Relaxed structures from a DFT study of interstitial O at the As core of the Frank partial of vacancy type in GaAs (F-43m)

They can include metastable forms and reference structures, such as a clean host or a free molecule. Learned potentials proposed many of the starting structures, and made any amorphous part.

The defect in the dipole's cell (As308Ga308O, charge +1), relaxed in r2SCAN:
617
Lattice="21.3215 -21.2769 -1.8854 20.0624 21.2769 1.9412 0 0 16.0337" pbc="T T T"
Ga 26.283 -11.028 0.031
As 26.287 -8.572 0.033
Ga 28.534 -7.606 0.008
As 33.069 -7.438 0.034
Ga 7.86 -6.659 0.041
As 28.505 -5.199 0.022
Ga 24.005 -4.541 0.041
As 7.914 -4.196 0.03
Ga 30.553 -3.878 0.035
Ga 10.298 -3.713 -0.05
As 35.281 -3.73 0.05
Ga 3.355 -2.966 0.028
As 24.1 -2.107 0.04
Ga 29.537 -1.693 0.037
Ga 26.362 -1.22 0.022
As 3.497 -0.477 0.042
As 37.713 -0.355 0.048
As 19.108 -18.344 0.09
Ga 21.495 -17.581 0.093
As 21.584 -15.118 0.072
Ga 23.94 -14.336 0.061
Ga 16.949 -14.106 0.076
As 23.968 -11.873 0.05
As 17.002 -11.641 0.069
Ga 19.348 -10.952 0.064
Ga 12.434 -10.417 0.076
As 19.378 -8.502 0.063
As 12.448 -7.966 0.086
Ga 21.699 -7.755 0.052
Ga 14.816 -7.398 0.058
Ga 35.277 -6.254 0.052
As 21.705 -5.31 0.054
As 14.847 -4.967 0.06
Ga 17.192 -4.331 0.067
Ga 37.642 -2.85 0.055
As 17.244 -1.912 0.092
Ga 19.558 -1.173 0.07
Ga 12.697 -0.604 0.095
Ga 14.949 2.111 0.221
As 12.589 1.737 0.834
Ga 9.469 7.617 1.815
As 14.102 7.669 1.928
As 9.526 10.068 1.883
Ga 11.687 11.352 1.917
As 27.467 -11.761 2.049
Ga 29.681 -10.6 2.026
As 29.755 -8.141 2.036
Ga 25.146 -7.762 2.04
Ga 31.89 -6.774 2.044
As 25.146 -5.311 2.043
Ga 27.403 -4.382 2.025
As 31.886 -4.261 2.041
As 4.497 -3.854 2.031
Ga 6.885 -3.204 2.044
Ga 34.059 -2.929 2.047
As 27.725 -1.951 2.029
Ga 22.993 -1.245 2.048
As 7.15 -0.704 2.043
As 34.07 -0.305 2.04
Ga 4.811 0.304 2.024
Ga 31.879 0.991 2.029
As 22.987 1.181 2.045
Ga 25.294 1.954 2.03
As 4.965 2.814 2.016
As 32.159 3.473 2.02
Ga 34.545 4.026 2.023
As 25.301 4.361 2.021
As 18.538 4.522 2.047
Ga 27.648 4.923 2.018
Ga 20.825 5.302 2.027
As 7.349 6.244 1.952
As 34.654 6.512 2.012
As 27.725 7.356 2.003
As 20.844 7.74 1.994
Ga 30.106 7.856 2.006
Ga 23.158 8.476 1.996
Ga 16.345 8.591 1.966
As 30.125 10.312 1.997
As 23.184 10.917 1.981
As 16.31 11.032 1.951
Ga 25.524 11.593 1.987
Ga 18.615 11.868 1.964
As 25.557 14.037 1.976
As 18.637 14.323 1.955
Ga 20.977 15.102 1.965
As 21.045 17.562 1.957
As 22.678 -18.408 2.104
Ga 17.941 -17.494 2.093
As 25.118 -15.145 2.069
As 18.065 -15.015 2.08
Ga 20.425 -14.28 2.078
Ga 27.447 -14.256 2.051
As 20.479 -11.816 2.068
As 13.549 -11.346 2.07
Ga 22.814 -11.045 2.057
Ga 15.902 -10.722 2.073
As 22.839 -8.587 2.054
As 15.922 -8.272 2.074
As 8.959 -7.579 2.053
Ga 18.27 -7.625 2.067
Ga 11.313 -6.986 2.065
As 18.292 -5.188 2.072
As 11.333 -4.51 2.07
Ga 20.606 -4.454 2.06
Ga 13.737 -4.119 2.066
As 20.687 -2.018 2.064
As 13.704 -1.723 2.077
Ga 16.08 -1.077 2.084
Ga 38.954 0.453 2.051
As 16.256 1.315 2.096
Ga 18.521 2.092 2.064
Ga 7.341 3.678 2.111
Ga 14.004 5.273 2.137
As 11.581 4.785 2.53
As 12.742 1.502 3.365
As 10.861 6.908 3.668
Ga 12.908 8.297 3.911
As 12.895 10.727 3.926
As 15.15 14.256 3.944
As 17.504 17.599 3.948
As 19.971 20.875 3.948
As 26.276 -8.569 4.05
As 12.452 -7.951 4.045
Ga 28.507 -7.571 4.031
As 33.074 -7.459 4.044
As 28.491 -5.175 4.039
Ga 24.007 -4.541 4.048
Ga 30.55 -3.875 4.042
As 35.281 -3.733 4.049
Ga 3.354 -2.966 4.027
Ga 29.536 -1.691 4.019
Ga 26.364 -1.223 4.044
As 3.499 -0.48 4.002
Ga 1.162 0.395 3.997
As 30.538 0.5 4.038
Ga 35.364 0.514 4.036
As 26.399 1.156 4.043
Ga 15.033 2.114 4.027
As 35.62 3.045 4.031
Ga 3.744 3.65 4
As 28.738 4.117 4.042
As 21.914 4.452 4.039
Ga 31.127 4.474 4.037
Ga 24.221 5.191 4.042
As 31.212 6.932 4.016
Ga 33.579 7.472 4.019
As 24.271 7.62 4.001
As 17.441 7.781 3.99
Ga 26.612 8.271 3.986
Ga 19.736 8.585 3.999
As 26.641 10.703 3.985
As 19.747 11.032 3.976
Ga 29.017 11.24 3.998
Ga 15.136 11.78 3.954
Ga 22.073 11.792 3.983
As 22.115 14.246 3.972
Ga 24.468 14.954 3.981
Ga 17.469 15.131 3.956
Ga 19.873 18.398 3.957
As 19.108 -18.346 4.102
Ga 21.494 -17.585 4.108
As 21.581 -15.121 4.085
Ga 23.936 -14.342 4.076
Ga 16.947 -14.111 4.081
As 23.959 -11.876 4.064
As 17.002 -11.646 4.074
Ga 19.348 -10.953 4.071
Ga 26.268 -11.027 4.052
Ga 12.441 -10.404 4.06
As 19.379 -8.503 4.069
Ga 21.701 -7.756 4.059
Ga 14.816 -7.375 4.084
Ga 7.86 -6.652 4.06
Ga 35.277 -6.259 4.058
As 21.708 -5.311 4.061
As 14.838 -4.938 4.094
Ga 17.19 -4.326 4.078
As 7.902 -4.184 4.068
Ga 37.641 -2.85 4.062
As 24.101 -2.108 4.053
As 17.244 -1.907 4.07
Ga 19.558 -1.166 4.058
Ga 12.707 -0.778 4.134
As 37.712 -0.354 4.053
Ga 8.248 0.095 4.143
As 19.559 1.264 4.095
Ga 21.858 2.019 4.051
As 8.563 2.605 4.053
As 15.176 4.508 4.094
Ga 17.436 5.347 4.051
Ga 10.268 -3.653 4.168
Ga 11.04 3.106 4.23
As 10.354 -1.232 4.811
Ga 28.616 1.827 4.798
Ga 9.562 7.334 5.791
As 9.599 9.885 5.834
As 7.35 6.152 5.899
As 13.998 7.53 5.943
Ga 11.686 11.319 5.928
Ga 27.496 -14.308 6.047
As 27.488 -11.798 6.036
Ga 29.714 -10.66 5.957
As 29.771 -8.181 6.003
Ga 25.139 -7.751 6.05
Ga 31.888 -6.777 6.039
Ga 27.4 -4.369 6.045
As 31.886 -4.26 6.045
As 4.47 -3.854 6.04
As 27.743 -1.943 6.044
As 34.129 -0.336 6.048
Ga 4.667 0.334 6.031
Ga 31.937 0.87 6.039
Ga 25.222 1.914 6.038
As 4.953 2.819 6
As 32.156 3.409 6.029
Ga 7.377 3.598 6.022
Ga 34.53 4.017 6.034
As 25.343 4.343 6.028
Ga 27.674 5.059 6.024
Ga 20.809 5.292 6.045
As 34.652 6.504 6.025
As 27.712 7.456 6.011
As 20.858 7.734 6
Ga 30.11 7.877 6.014
Ga 16.253 8.519 5.983
Ga 23.169 8.48 6.003
As 30.133 10.329 6.006
As 23.188 10.919 5.989
As 16.284 10.982 5.963
Ga 25.533 11.579 5.995
Ga 18.593 11.844 5.976
As 25.562 14.031 5.989
As 18.627 14.306 5.964
Ga 20.969 15.094 5.972
As 21.043 17.556 5.962
As 22.694 -18.407 6.114
Ga 17.936 -17.493 6.101
As 25.139 -15.148 6.075
As 18.06 -15.014 6.089
Ga 20.419 -14.279 6.085
As 20.475 -11.815 6.077
As 13.54 -11.325 6.076
Ga 22.807 -11.042 6.066
Ga 15.901 -10.735 6.078
As 22.835 -8.584 6.064
As 15.925 -8.29 6.075
As 8.975 -7.584 6.062
Ga 18.269 -7.631 6.075
Ga 11.361 -7.099 6.073
As 25.144 -5.302 6.054
As 18.29 -5.196 6.078
As 11.412 -4.671 6.077
Ga 20.603 -4.46 6.066
Ga 13.746 -4.01 6.099
Ga 6.837 -3.173 6.063
Ga 34.074 -2.946 6.054
As 20.659 -2.026 6.07
As 13.853 -1.564 6.143
Ga 22.971 -1.256 6.056
Ga 16.202 -1.03 6.09
As 6.925 -0.641 6.084
Ga 38.962 0.451 6.06
As 22.943 1.17 6.052
As 16.049 1.372 6.137
Ga 18.383 2.11 6.082
As 18.509 4.535 6.075
Ga 13.898 5.08 6.077
As 12.107 3.437 6.377
As 10.382 -1.193 7.34
Ga 28.616 1.829 7.271
As 10.708 6.866 7.847
Ga 12.832 8.206 7.94
As 12.876 10.67 7.936
Ga 26.279 -11.025 8.034
As 26.284 -8.569 8.044
Ga 28.531 -7.604 8.018
As 33.069 -7.447 8.049
As 28.504 -5.197 8.035
As 7.916 -4.177 8.047
Ga 30.552 -3.878 8.049
Ga 10.279 -3.625 7.978
Ga 3.355 -2.959 8.046
Ga 26.362 -1.218 8.039
Ga 8.333 0.202 7.966
Ga 1.164 0.396 8.035
As 30.536 0.5 8.038
As 26.401 1.161 8.033
As 35.619 3.041 8.038
Ga 3.771 3.652 8.005
As 28.738 4.123 8.011
As 21.923 4.45 8.042
Ga 31.128 4.475 8.017
Ga 24.227 5.191 8.015
As 31.213 6.933 8.016
Ga 33.576 7.486 8.023
As 24.27 7.621 8.012
As 17.448 7.78 7.985
Ga 26.612 8.27 8.032
Ga 19.742 8.584 7.993
As 26.64 10.702 8.011
As 19.75 11.031 7.981
Ga 29.014 11.239 8.01
Ga 15.113 11.761 7.958
Ga 22.074 11.791 7.989
As 15.143 14.246 7.952
As 22.111 14.245 7.979
Ga 24.461 14.954 7.986
Ga 17.464 15.128 7.964
As 17.505 17.599 7.955
Ga 19.879 18.4 7.965
As 19.996 20.878 7.957
As 19.106 -18.345 8.106
Ga 21.492 -17.581 8.107
As 21.582 -15.118 8.087
Ga 23.938 -14.337 8.073
Ga 16.949 -14.107 8.093
As 23.966 -11.873 8.064
As 17.003 -11.642 8.086
Ga 19.348 -10.952 8.081
Ga 12.434 -10.413 8.09
As 19.378 -8.502 8.079
As 12.449 -7.958 8.1
Ga 21.699 -7.755 8.069
Ga 14.817 -7.394 8.074
Ga 7.866 -6.647 8.058
Ga 35.276 -6.258 8.068
As 21.705 -5.31 8.07
As 14.847 -4.962 8.075
Ga 24.004 -4.539 8.058
Ga 17.193 -4.329 8.084
As 35.281 -3.733 8.066
Ga 37.641 -2.852 8.071
As 24.1 -2.106 8.057
As 17.244 -1.91 8.108
Ga 29.537 -1.693 8.052
Ga 19.558 -1.172 8.086
Ga 12.699 -0.594 8.115
As 3.5 -0.474 8.06
As 37.712 -0.357 8.065
Ga 35.364 0.512 8.06
As 19.564 1.258 8.055
Ga 21.861 2.017 8.056
As 8.588 2.821 8.05
As 15.107 4.524 8.124
Ga 17.385 5.35 8.083
Ga 14.947 2.12 8.239
Ga 10.734 4.355 8.163
As 12.592 1.737 8.902
Ga 9.473 7.575 9.804
As 14.094 7.66 9.944
As 9.533 10.036 9.891
Ga 11.685 11.339 9.929
Ga 27.444 -14.249 10.027
As 27.465 -11.756 10.045
Ga 29.68 -10.6 10.02
As 29.755 -8.14 10.042
Ga 27.403 -4.382 10.041
As 4.507 -3.839 10.048
Ga 6.897 -3.173 10.05
As 27.725 -1.951 10.045
As 7.181 -0.657 10.046
Ga 4.818 0.313 10.04
Ga 31.879 0.99 10.046
Ga 25.295 1.954 10.047
As 4.971 2.816 10.028
As 32.159 3.473 10.037
Ga 7.378 3.602 10.043
Ga 34.545 4.025 10.04
As 25.302 4.361 10.039
Ga 27.649 4.924 10.035
Ga 20.824 5.304 10.043
As 7.361 6.189 9.956
As 34.655 6.51 10.027
As 27.726 7.357 10.02
As 20.846 7.742 10.01
Ga 30.107 7.856 10.023
Ga 23.16 8.48 10.012
Ga 16.34 8.586 9.982
As 30.127 10.312 10.014
As 23.188 10.922 9.998
As 16.309 11.028 9.967
Ga 25.528 11.601 10.004
Ga 18.614 11.867 9.981
As 25.563 14.048 9.993
As 18.638 14.322 9.971
Ga 20.978 15.103 9.982
As 21.046 17.563 9.975
As 22.676 -18.408 10.116
Ga 17.941 -17.494 10.11
As 25.117 -15.144 10.08
As 18.065 -15.015 10.097
Ga 20.425 -14.28 10.093
As 20.48 -11.817 10.084
As 13.551 -11.349 10.081
Ga 22.814 -11.045 10.071
Ga 15.903 -10.723 10.088
As 22.839 -8.587 10.07
As 15.924 -8.272 10.088
Ga 25.146 -7.762 10.054
As 8.961 -7.58 10.066
Ga 18.271 -7.626 10.083
Ga 11.313 -6.977 10.073
Ga 31.89 -6.775 10.054
As 25.146 -5.311 10.058
As 18.294 -5.189 10.088
As 11.329 -4.496 10.075
Ga 20.608 -4.454 10.077
As 31.885 -4.261 10.054
Ga 13.736 -4.119 10.082
Ga 34.058 -2.929 10.063
As 20.687 -2.018 10.08
As 13.705 -1.723 10.093
Ga 22.994 -1.245 10.065
Ga 16.082 -1.076 10.1
As 34.07 -0.305 10.057
Ga 38.953 0.453 10.067
As 22.987 1.181 10.061
As 16.251 1.317 10.114
Ga 18.519 2.094 10.081
As 18.535 4.524 10.064
Ga 13.99 5.265 10.152
As 11.567 4.745 10.564
As 12.737 1.495 11.423
As 10.854 6.894 11.68
Ga 12.903 8.287 11.928
As 12.893 10.721 11.941
As 12.455 -7.963 12.047
Ga 28.509 -7.573 12.041
Ga 3.354 -2.966 12.044
Ga 29.535 -1.692 12.035
As 3.501 -0.479 12.016
Ga 1.163 0.395 12.011
As 35.621 3.044 12.048
Ga 3.742 3.651 12.006
As 31.213 6.931 12.033
Ga 33.58 7.47 12.033
As 24.272 7.621 12.017
As 17.441 7.78 12.005
Ga 26.613 8.272 12.002
Ga 19.736 8.587 12.015
As 26.642 10.705 12.001
As 19.749 11.034 11.992
Ga 29.019 11.239 12.014
Ga 15.134 11.777 11.969
Ga 22.075 11.796 11.999
As 15.149 14.253 11.96
As 22.121 14.252 11.988
Ga 24.474 14.964 11.999
Ga 17.468 15.13 11.972
As 17.504 17.598 11.964
Ga 19.873 18.398 11.973
As 19.97 20.875 11.964
As 19.11 -18.345 12.119
Ga 21.497 -17.584 12.124
As 21.583 -15.121 12.101
Ga 23.937 -14.34 12.088
Ga 16.947 -14.112 12.098
As 23.961 -11.875 12.079
As 17.003 -11.646 12.091
Ga 19.349 -10.954 12.088
Ga 26.27 -11.027 12.058
Ga 12.442 -10.412 12.069
As 26.277 -8.57 12.062
As 19.38 -8.503 12.086
Ga 21.702 -7.757 12.076
As 33.073 -7.451 12.057
Ga 14.816 -7.379 12.098
Ga 7.859 -6.658 12.071
Ga 35.278 -6.256 12.073
As 21.709 -5.312 12.078
As 28.491 -5.176 12.053
As 14.84 -4.942 12.107
Ga 24.009 -4.543 12.065
Ga 17.19 -4.328 12.093
As 7.903 -4.192 12.069
Ga 30.551 -3.876 12.057
As 35.281 -3.731 12.065
Ga 37.641 -2.849 12.079
As 24.102 -2.11 12.07
As 17.245 -1.909 12.085
Ga 19.558 -1.167 12.074
Ga 26.365 -1.225 12.062
As 37.712 -0.354 12.07
As 30.538 0.499 12.055
Ga 35.364 0.515 12.053
As 26.4 1.154 12.06
As 19.559 1.263 12.11
Ga 21.858 2.019 12.066
Ga 15.037 2.113 12.051
As 8.56 2.602 12.076
As 28.738 4.116 12.058
As 15.167 4.508 12.112
As 21.913 4.452 12.054
Ga 31.128 4.473 12.054
Ga 24.221 5.192 12.058
Ga 17.429 5.347 12.066
Ga 10.273 -3.675 12.18
Ga 12.707 -0.799 12.156
Ga 8.254 0.089 12.184
Ga 11.033 3.102 12.301
As 10.361 -1.269 12.835
Ga 28.616 1.826 12.815
Ga 9.552 7.372 13.784
As 9.591 9.913 13.84
As 7.329 6.219 13.895
Ga 11.686 11.33 13.939
Ga 29.713 -10.647 13.973
As 29.769 -8.171 14.02
Ga 4.666 0.327 14.045
As 4.944 2.819 14.011
As 32.157 3.409 14.046
Ga 7.328 3.691 13.953
As 25.342 4.342 14.044
Ga 27.673 5.058 14.04
As 34.652 6.504 14.041
As 14.003 7.534 13.961
As 27.711 7.455 14.027
As 20.857 7.733 14.016
Ga 30.109 7.875 14.03
Ga 16.257 8.521 13.999
Ga 23.168 8.478 14.018
As 30.133 10.327 14.022
As 23.186 10.918 14.005
As 16.285 10.984 13.979
Ga 25.531 11.577 14.011
Ga 18.594 11.845 13.991
As 25.56 14.028 14.005
As 18.628 14.307 13.98
Ga 20.969 15.094 13.988
As 21.043 17.557 13.978
As 22.696 -18.407 14.132
Ga 17.938 -17.492 14.119
As 25.137 -15.144 14.092
As 18.062 -15.013 14.106
Ga 20.421 -14.279 14.102
Ga 27.482 -14.28 14.065
As 20.477 -11.815 14.094
As 27.485 -11.78 14.053
As 13.539 -11.326 14.092
Ga 22.811 -11.043 14.083
Ga 15.901 -10.736 14.094
As 22.837 -8.584 14.081
As 15.924 -8.291 14.092
Ga 25.143 -7.757 14.068
As 8.973 -7.59 14.075
Ga 18.269 -7.632 14.091
Ga 11.366 -7.136 14.078
Ga 31.889 -6.772 14.056
As 25.146 -5.307 14.071
As 18.289 -5.196 14.094
As 11.423 -4.721 14.073
Ga 20.603 -4.461 14.083
Ga 27.402 -4.374 14.062
As 31.886 -4.256 14.062
Ga 13.746 -4.024 14.114
As 4.46 -3.872 14.056
Ga 6.826 -3.213 14.065
Ga 34.074 -2.945 14.071
As 20.659 -2.027 14.086
As 27.744 -1.947 14.061
Ga 22.971 -1.257 14.072
Ga 16.203 -1.036 14.106
As 6.902 -0.698 14.077
As 34.13 -0.335 14.065
Ga 38.962 0.451 14.076
Ga 31.937 0.87 14.056
As 22.943 1.169 14.068
Ga 25.222 1.913 14.054
Ga 18.386 2.108 14.098
Ga 34.531 4.017 14.051
As 18.506 4.534 14.09
Ga 13.9 5.083 14.102
Ga 20.807 5.292 14.059
As 13.857 -1.58 14.161
As 16.055 1.367 14.155
As 12.09 3.474 14.446
Ga 28.616 1.828 15.288
As 10.419 -1.328 15.355
As 10.704 6.995 15.86
Ga 8.353 -0.08 15.978
As 26.4 1.159 16.049
O 9.116 1.592 15.971
Ga 3.773 3.655 16.023
As 28.737 4.123 16.028
Ga 31.128 4.475 16.034
Ga 24.225 5.189 16.03
As 31.212 6.933 16.034
Ga 33.576 7.486 16.039
As 24.268 7.618 16.029
As 17.449 7.779 16.001
Ga 12.861 8.249 15.955
Ga 26.61 8.266 16.048
Ga 19.742 8.582 16.009
As 12.88 10.699 15.952
As 26.636 10.698 16.027
As 19.747 11.028 15.997
Ga 29.01 11.234 16.025
Ga 15.12 11.773 15.974
Ga 22.07 11.786 16.006
As 22.105 14.238 15.996
As 15.145 14.255 15.968
Ga 24.453 14.94 16.002
Ga 17.467 15.132 15.98
As 17.507 17.602 15.972
Ga 19.88 18.402 15.981
As 19.996 20.879 15.972
Ga 1.162 0.397 16.052
As 30.536 0.499 16.055
Ga 35.364 0.513 16.078
As 19.565 1.257 16.072
Ga 21.862 2.016 16.072
As 35.62 3.042 16.055
As 8.567 3.271 16.062
As 21.921 4.449 16.058
As 15.114 4.519 16.144
Ga 17.387 5.349 16.1
Ga 10.745 4.566 16.159
